Relaxed structures from a DFT study of (CH3)2NNH2 adsorbed on Mo(110) precovered with 5.3 Br per nm²

They can include metastable forms and reference structures, such as a clean host or a free molecule. Learned potentials proposed many of the starting structures, and made any amorphous part.

A slab (Br6C2H8Mo64N2), relaxed in rev-vdW-DF2 with the first 32 atoms held:
82
Lattice="10.9074 0 0 -3.6358 10.2836 0 0 0 25" pbc="T T F"
Mo 0 0 6
Mo 2.727 0 6
Mo 5.454 0 6
Mo 8.181 0 6
Mo -0.909 2.571 6
Mo 1.818 2.571 6
Mo 4.545 2.571 6
Mo 7.272 2.571 6
Mo -1.818 5.142 6
Mo 0.909 5.142 6
Mo 3.636 5.142 6
Mo 6.363 5.142 6
Mo -2.727 7.713 6
Mo 0 7.713 6
Mo 2.727 7.713 6
Mo 5.454 7.713 6
Mo 0.909 1.285 8.226
Mo 3.636 1.285 8.226
Mo 6.363 1.285 8.226
Mo 9.089 1.285 8.226
Mo 0 3.856 8.226
Mo 2.727 3.856 8.226
Mo 5.454 3.856 8.226
Mo 8.181 3.856 8.226
Mo -0.909 6.427 8.226
Mo 1.818 6.427 8.226
Mo 4.545 6.427 8.226
Mo 7.272 6.427 8.226
Mo -1.818 8.998 8.226
Mo 0.909 8.998 8.226
Mo 3.636 8.998 8.226
Mo 6.363 8.998 8.226
Mo -0.908 2.589 10.44
Mo 4.532 2.586 10.434
Mo 6.363 5.123 10.449
Mo 2.723 0.005 10.457
Mo 5.457 0.007 10.468
Mo 1.806 2.58 10.469
Mo 7.266 2.582 10.466
Mo -1.801 5.138 10.471
Mo 0.894 5.132 10.477
Mo 3.659 5.144 10.461
Mo -0.006 7.728 10.452
Mo 2.718 7.707 10.455
Mo 5.441 7.727 10.498
Mo 8.172 7.717 10.459
Mo 4.557 10.278 10.456
Mo 7.267 10.259 10.467
Mo 6.293 1.301 12.53
Mo 3.625 1.24 12.632
Mo 0.879 1.335 12.558
Mo 9.066 1.301 12.583
Mo 2.791 3.793 12.598
Mo 8.198 3.795 12.639
Mo -0.878 6.425 12.607
Mo 4.607 6.364 12.617
Mo 1.804 6.471 12.59
Mo 7.267 6.462 12.566
Mo 0.95 8.98 12.599
Mo 5.408 3.884 12.724
Mo -1.819 9.02 12.689
Mo 3.599 9.022 12.7
Mo 6.381 9.014 12.701
Mo -0.02 3.89 12.772
Br 3.24 7.138 14.748
Br 1.54 2.735 14.757
N 7.586 3.936 14.828
Br 7.667 7.891 14.798
Br -0.134 9.849 14.805
Br 5.023 10.187 14.788
H 6.412 1.604 14.969
N 6.134 3.712 14.996
Br -0.441 5.516 15.033
H 7.816 4.886 15.156
H 8.109 3.28 15.43
H 5.778 5.726 15.526
C 5.939 2.379 15.596
H 4.863 2.18 15.657
C 5.586 4.724 15.928
H 4.501 4.573 15.993
H 6.396 2.338 16.605
H 6.046 4.613 16.927

A slab (Br6C2H8Mo64N2), relaxed in rev-vdW-DF2 with the first 32 atoms held:
82
Lattice="10.9074 0 0 -3.6358 10.2836 0 0 0 25" pbc="T T F"
Mo 0 0 6
Mo 2.727 0 6
Mo 5.454 0 6
Mo 8.181 0 6
Mo -0.909 2.571 6
Mo 1.818 2.571 6
Mo 4.545 2.571 6
Mo 7.272 2.571 6
Mo -1.818 5.142 6
Mo 0.909 5.142 6
Mo 3.636 5.142 6
Mo 6.363 5.142 6
Mo -2.727 7.713 6
Mo 0 7.713 6
Mo 2.727 7.713 6
Mo 5.454 7.713 6
Mo 0.909 1.285 8.226
Mo 3.636 1.285 8.226
Mo 6.363 1.285 8.226
Mo 9.089 1.285 8.226
Mo 0 3.856 8.226
Mo 2.727 3.856 8.226
Mo 5.454 3.856 8.226
Mo 8.181 3.856 8.226
Mo -0.909 6.427 8.226
Mo 1.818 6.427 8.226
Mo 4.545 6.427 8.226
Mo 7.272 6.427 8.226
Mo -1.818 8.998 8.226
Mo 0.909 8.998 8.226
Mo 3.636 8.998 8.226
Mo 6.363 8.998 8.226
Mo 5.473 0.004 10.442
Mo 4.543 2.566 10.441
Mo 0.898 5.14 10.439
Mo 6.369 5.148 10.445
Mo 5.437 7.713 10.449
Mo 8.187 0 10.458
Mo -0.892 2.574 10.461
Mo 1.805 2.574 10.492
Mo 7.27 2.583 10.466
Mo -1.809 5.122 10.456
Mo 3.634 5.133 10.476
Mo -2.721 7.733 10.479
Mo -0.01 7.721 10.472
Mo 2.722 7.706 10.465
Mo -0.918 10.277 10.457
Mo 7.276 10.266 10.466
Mo 9.065 1.246 12.591
Mo 0.931 1.31 12.642
Mo 3.7 1.274 12.615
Mo 6.344 1.285 12.581
Mo 8.232 3.816 12.601
Mo 2.694 3.917 12.574
Mo -0.825 6.39 12.595
Mo 1.868 6.422 12.646
Mo 4.591 6.426 12.587
Mo 7.232 6.42 12.578
Mo 0.843 9.046 12.579
Mo 6.372 8.986 12.63
Mo 5.467 3.85 12.671
Mo -0.057 3.891 12.747
Mo 3.638 8.979 12.689
Mo -1.873 9.018 12.77
Br 7.02 4.844 14.739
Br -0.27 7.928 14.748
Br 7.516 0.47 14.776
N 0.781 1.97 14.845
Br 3.995 2.856 14.761
Br 3.396 7.11 14.81
N 0.15 3.301 15.052
Br 7.344 8.983 15.054
H 1.748 2.019 15.199
H 9.144 2.429 15.283
H 1.94 4.42 15.342
H 0.282 1.256 15.405
C -1.084 3.085 15.835
C 1.01 4.192 15.868
H 9.336 4.054 15.979
H 0.458 5.131 16.007
H -0.83 2.642 16.817
H 1.221 3.732 16.852

A slab (Br6C2H8Mo64N2), relaxed in rev-vdW-DF2 with the first 32 atoms held:
82
Lattice="10.9074 0 0 -3.6358 10.2836 0 0 0 25" pbc="T T F"
Mo 0 0 6
Mo 2.727 0 6
Mo 5.454 0 6
Mo 8.181 0 6
Mo -0.909 2.571 6
Mo 1.818 2.571 6
Mo 4.545 2.571 6
Mo 7.272 2.571 6
Mo -1.818 5.142 6
Mo 0.909 5.142 6
Mo 3.636 5.142 6
Mo 6.363 5.142 6
Mo -2.727 7.713 6
Mo 0 7.713 6
Mo 2.727 7.713 6
Mo 5.454 7.713 6
Mo 0.909 1.285 8.226
Mo 3.636 1.285 8.226
Mo 6.363 1.285 8.226
Mo 9.089 1.285 8.226
Mo 0 3.856 8.226
Mo 2.727 3.856 8.226
Mo 5.454 3.856 8.226
Mo 8.181 3.856 8.226
Mo -0.909 6.427 8.226
Mo 1.818 6.427 8.226
Mo 4.545 6.427 8.226
Mo 7.272 6.427 8.226
Mo -1.818 8.998 8.226
Mo 0.909 8.998 8.226
Mo 3.636 8.998 8.226
Mo 6.363 8.998 8.226
Mo 8.17 0.004 10.417
Mo -1.812 5.146 10.443
Mo 8.174 7.711 10.441
Mo 0.009 0.001 10.489
Mo 2.729 0.002 10.486
Mo 5.437 0.018 10.473
Mo 1.833 2.566 10.469
Mo 4.529 2.582 10.477
Mo 7.258 2.566 10.461
Mo 9.987 2.564 10.451
Mo 0.915 5.133 10.466
Mo 6.367 5.122 10.456
Mo 3.649 5.154 10.475
Mo -0.001 7.714 10.476
Mo 2.735 7.714 10.453
Mo 5.453 7.718 10.467
Mo 0.893 1.29 12.608
Mo 6.371 1.258 12.552
Mo 9.064 1.314 12.645
Mo 2.747 3.842 12.611
Mo 0.013 3.877 12.612
Mo 8.192 3.868 12.608
Mo 4.605 6.367 12.586
Mo -0.943 6.453 12.573
Mo 7.305 6.476 12.593
Mo 0.945 8.969 12.566
Mo 3.6 8.994 12.636
Mo 6.293 9.035 12.563
Mo 5.494 3.867 12.725
Mo 1.827 6.42 12.713
Mo -1.821 8.969 12.733
Mo 3.599 1.3 12.773
N 7.815 4.009 14.816
Br 0.155 5.551 14.788
Br 3.459 7.366 14.762
Br 7.398 8.056 14.781
Br -0.15 9.635 14.809
Br 10.355 1.51 14.927
H 6.915 1.607 14.974
Br 2.893 2.811 14.986
N 6.399 3.662 15.06
H 7.958 4.987 15.105
H 8.433 3.415 15.397
C 6.379 2.307 15.645
H 5.895 5.637 15.606
H 5.337 1.991 15.761
C 5.829 4.626 16.027
H 4.773 4.372 16.177
H 6.888 2.304 16.629
H 6.371 4.572 16.99

A slab (Br6C2H8Mo64N2), relaxed in rev-vdW-DF2 with the first 32 atoms held:
82
Lattice="10.9074 0 0 -3.6358 10.2836 0 0 0 25" pbc="T T F"
Mo 0 0 6
Mo 2.727 0 6
Mo 5.454 0 6
Mo 8.181 0 6
Mo -0.909 2.571 6
Mo 1.818 2.571 6
Mo 4.545 2.571 6
Mo 7.272 2.571 6
Mo -1.818 5.142 6
Mo 0.909 5.142 6
Mo 3.636 5.142 6
Mo 6.363 5.142 6
Mo -2.727 7.713 6
Mo 0 7.713 6
Mo 2.727 7.713 6
Mo 5.454 7.713 6
Mo 0.909 1.285 8.226
Mo 3.636 1.285 8.226
Mo 6.363 1.285 8.226
Mo 9.089 1.285 8.226
Mo 0 3.856 8.226
Mo 2.727 3.856 8.226
Mo 5.454 3.856 8.226
Mo 8.181 3.856 8.226
Mo -0.909 6.427 8.226
Mo 1.818 6.427 8.226
Mo 4.545 6.427 8.226
Mo 7.272 6.427 8.226
Mo -1.818 8.998 8.226
Mo 0.909 8.998 8.226
Mo 3.636 8.998 8.226
Mo 6.363 8.998 8.226
Mo 2.715 0.006 10.449
Mo 8.188 0.007 10.442
Mo 4.537 2.577 10.449
Mo 6.391 5.16 10.444
Mo 5.455 7.709 10.445
Mo 1.805 10.277 10.444
Mo 0.018 0.005 10.46
Mo 1.82 2.577 10.489
Mo 7.272 2.568 10.452
Mo 9.999 2.553 10.477
Mo 0.919 5.132 10.483
Mo 3.612 5.13 10.457
Mo 9.086 5.145 10.476
Mo 0.005 7.724 10.462
Mo 2.723 7.717 10.456
Mo 8.176 7.702 10.47
Mo 5.443 3.881 12.543
Mo 9.16 1.221 12.627
Mo 3.705 1.318 12.591
Mo 6.402 1.293 12.58
Mo 0.062 3.799 12.61
Mo -0.961 6.449 12.593
Mo 4.565 6.423 12.561
Mo 3.581 8.991 12.594
Mo 6.264 8.975 12.562
Mo 0.829 9.072 12.626
Mo 0.88 1.248 12.729
Mo 2.739 3.869 12.738
Mo 8.163 3.867 12.679
Mo 1.832 6.416 12.674
Mo 7.257 6.414 12.711
Mo -1.79 8.978 12.656
Br 4.358 3.01 14.749
Br 7.832 1.996 14.758
Br 1.291 4.73 14.831
Br 8.708 5.563 14.822
Br 5.759 7.448 14.786
Br 2.08 8.348 14.793
N -2.202 9.273 14.845
N 1.123 0.412 15.123
H -3.007 8.698 15.139
H 9.956 0.056 15.321
H -1.395 8.987 15.419
H 3.171 0.73 15.474
C -0.131 0.497 15.899
C 2.211 0.925 15.968
H -0.35 1.56 16.062
H 2.076 2.005 16.094
H 7.25 10.265 16.873
H 2.191 0.429 16.958

A slab (Br6C2H8Mo64N2), relaxed in rev-vdW-DF2 with the first 32 atoms held:
82
Lattice="10.9074 0 0 -3.6358 10.2836 0 0 0 25" pbc="T T F"
Mo 0 0 6
Mo 2.727 0 6
Mo 5.454 0 6
Mo 8.181 0 6
Mo -0.909 2.571 6
Mo 1.818 2.571 6
Mo 4.545 2.571 6
Mo 7.272 2.571 6
Mo -1.818 5.142 6
Mo 0.909 5.142 6
Mo 3.636 5.142 6
Mo 6.363 5.142 6
Mo -2.727 7.713 6
Mo 0 7.713 6
Mo 2.727 7.713 6
Mo 5.454 7.713 6
Mo 0.909 1.285 8.226
Mo 3.636 1.285 8.226
Mo 6.363 1.285 8.226
Mo 9.089 1.285 8.226
Mo 0 3.856 8.226
Mo 2.727 3.856 8.226
Mo 5.454 3.856 8.226
Mo 8.181 3.856 8.226
Mo -0.909 6.427 8.226
Mo 1.818 6.427 8.226
Mo 4.545 6.427 8.226
Mo 7.272 6.427 8.226
Mo -1.818 8.998 8.226
Mo 0.909 8.998 8.226
Mo 3.636 8.998 8.226
Mo 6.363 8.998 8.226
Mo 5.445 0.01 10.45
Mo 1.827 2.577 10.449
Mo 3.663 5.13 10.443
Mo 9.077 5.15 10.427
Mo -0.906 2.563 10.481
Mo 4.546 2.583 10.462
Mo 7.264 2.586 10.481
Mo 0.907 5.141 10.471
Mo 6.368 5.144 10.473
Mo -0.004 7.704 10.45
Mo 2.712 7.714 10.474
Mo 5.449 7.713 10.465
Mo 8.166 7.712 10.475
Mo -3.623 10.278 10.461
Mo -0.908 10.281 10.483
Mo 4.554 10.273 10.453
Mo 6.344 1.248 12.595
Mo 3.612 1.296 12.584
Mo 9.11 1.258 12.601
Mo 2.74 3.813 12.634
Mo -0.063 3.903 12.556
Mo 1.893 6.385 12.558
Mo 4.589 6.447 12.641
Mo 7.333 6.361 12.602
Mo -0.929 6.457 12.646
Mo -1.804 8.965 12.577
Mo 3.587 9.04 12.568
Mo 0.923 1.303 12.718
Mo 8.155 3.842 12.657
Mo 5.383 3.93 12.745
Mo 0.912 8.973 12.724
Mo 6.341 9.006 12.712
Br 4.797 0.458 14.799
Br 1.235 3.198 14.765
Br 0.602 7.102 14.752
Br 4.675 8.236 14.772
Br -2.899 9.784 14.786
Br 8.507 2.356 14.922
H 6.585 6.042 15.012
N 5.438 3.643 15.069
H 6.259 3.031 15.212
H 4.623 3.044 15.261
H 3.74 5.602 15.408
C 6.595 5.511 16.005
H 7.543 4.96 16.075
N 5.482 4.604 16.159
C 4.165 5.188 16.346
H 3.478 4.412 16.72
H 6.552 6.263 16.804
H 4.236 5.985 17.096
